First-principles data

## Sb4TeSe3I4 (space group P3m1)
rVV10 results
remark: without LO-TO splitting
highest zone-center phonon: 181 cm⁻¹